formula	case	theory	remark	m_loc(Pd), q = +1, PAW-sphere projection [μB]
α-gallium(III) nitride	Pd_i	DFT (r2SCAN)	the spin is unsure; a lower state may be missing	0.32